With DD-PBE0 on HSE06 geometries, we obtain for W<sub>In</sub>-V<sub>In</sub> in c-diindium trioxide (charge +1, spin 1/2, on the In site with 6 O at a mean 2.18 Å and the In site with 6 O at a mean 2.19 Å, about C1 symmetry, nucleus: In with 6 O at 2.10 to 2.27 Å, 2.22 Å from the atom with the most spin) (remark: this charge is never the stable one; the isotropic part lacks core polarization) an isotropic part of the ¹¹⁵In hyperfine interaction of -72.2 MHz and an anisotropic ¹¹⁵In hyperfine interaction constant b (A∥ = a + 2b) of -2.53 MHz.
With HSE06 at r2SCAN's lattice, we obtain for F<sub>N</sub>-Mn<sub>Ga</sub> in hexagonal gallium mononitride (charge +2, Cs symmetry) a ⟨d(F–Ga)⟩ over 3 Ga neighbors of the defect F of 2.177 Å.
With PBEsol on r2SCAN+rVV10 geometries, we obtain for a free-standing (110) film of 6 cation layers cut from rutile (P42/mnm) SnO2 (2×1 cell, bare, doped with 2 N for O and 1 O vacancy per 43 Å² cell, dopants in the outermost cation layer) (remark: not checked against measurements) a nitrogen incorporation energy with uptake of NH<sub>3</sub> and release of H<sub>2</sub>O of 1.537 eV per N and a doping-induced change in the vacuum level difference (dopant-side surface minus opposite surface) of -0.46 eV.
With r²SCAN, we obtain for barium difluoride (Fm-3m) (fluorite-type structure, in shear on (001) along [110], other stresses relaxed) a length of the most stretched F–F bond at 17.5% shear strain of 3.275 Å and a length of the most stretched F–F bond at 21% shear strain of 3.363 Å.
With BEEF-vdW on rev-vdW-DF2 geometries, we obtain for an ordered monolayer of the phosphonic acid C11H23O3P (R-PO(OH)2 → RPO3H* + H*, R = undec-10-enyl, H* on a surface anion) on bare monoclinic ZrO<sub>2</sub>(-111) substrate (remark: not checked against measurements; a small difference, which magnifies errors; at one density or more, a proton has passed between the heads, so the equation gives their average form; at one density or more, protons moved, so the layer isn't quite the equation's product) a reaction energy ΔE<sub>r</sub> per molecule inserted into the monolayer (from 2.25 to 4.51 molecules/nm², negative if downhill) of -1.4 eV.
With r2SCAN+rVV10, we obtain for Ga_1 on W(100) (remark: this method missed its lab check on metal adatoms; the program warned about an electronic state; the slab's magnetism may be an artefact) an adsorption energy referenced to the isolated gas-phase atom (negative if bound) of -4.846 eV.
With a mean-field microkinetic model on rev-vdW-DF2 (worse than guessing on published processes), we obtain for thermally activated atomic layer deposition of Mo<sub>5</sub>Si<sub>3</sub> on the Si termination of Mo<sub>5</sub>Si<sub>3</sub>(110) by successive exposures to Mo[N(CH<sub>3</sub>)<sub>2</sub>]4, SiHCl<sub>3</sub> and then H<sub>2</sub> (doses: 10 Pa for 2 s then 100 Pa for 10 s then 100 Pa for 10 s, with 5 s purges) (remark: this model missed its lab check; growth from the precursor alone may be false; the model has no sink for the precursor's carbon, so any that stays limits growth; some by-products' volatility is assumed; no growth of Mo5Si3, with solid C favoured; that may be false, as this functional puts deposition too far uphill) a net Mo atom uptake per ALD cycle at 100 °C of 0.00 atoms/nm² and a net Si atom uptake per ALD cycle at 100 °C of 0.00 atoms/nm².
With rev-vdW-DF2, we obtain for the reaction SiCl4* → SiCl3* + Cl* on Si-terminated PtSi(011) (axes b < a < c) precovered with 5.1 Cl per nm² (1.58 nm² cell) (remark: the barrier may be too high, as the path starts above the reactants' lowest state; the layer rearranges into a higher form than its reference, and a lower one may exist) a Si–Cl distance in the transition state, breaking bond of 2.17 Å, an absolute value of the transition-state imaginary frequency, frozen slab of 51 1/cm, a total net Bader charge of the adsorbed species in the TS geometry of -0.24 e and a ZPE correction to E<sub>a</sub>,fwd of -0.03 eV.